| Formula | Space group | Case | Theory | Remark | Result |
|---|---|---|---|---|---|
| ZrSnS4 | Pmn2_1 | Bi_Sn defect, 1 in 4 | r2SCAN+rVV10 | - | length of lattice vector a 3.689 Å; lattice parameter b 6.478 Å; c 11.81 Å; mean dopant-site bond length (CN = 6) 2.692 Å; lattice volume change on a per-atom basis 1.099 % |
| CaP4 (0 1 0) | P2_1/c | 5.2 Å film | BLYP | - | ionization potential (IP) 4.86 eV |
| Ba2Au6Ge3 (10-10) | P-62m | 13.6 Å film | PET-OMAD-S (machine-learned potential) | - | surface energy 0.52 J/m^2 |
| Ca4MgAg3 | P4/mmm | V_Ca⁰ defect, 32-atom cell, from the pure elements | r2SCAN meta-GGA | - | E_form 0.45 eV |
| SnPtS2Se2 | Cm | sheet, 2 layers | rVV10 | doubtful | conduction band minimum below the vacuum level 4.82 eV |
| FeNbF6 | Fm-3m | V_Fe⁰ defect, 32-atom cell | r2SCAN meta-GGA | - | total spin moment per cell 10 μ_B; highest spin moment of any atom 3.683 μ_B |
| cubic perovskite KNbO3 | - | - | vdW-DF-cx | - | longitudinal sound speed in the polycrystalline material 8.607 km/s; S-wave velocity of the polycrystalline material 5.031 km/s; Debye temperature from elastic constants 705.4 K |
| chalcopyrite AgInTe2 | - | Cd_Ag defect, 1 in 8 | DFT (PBEsol) | - | energy of substitution 0.18 eV |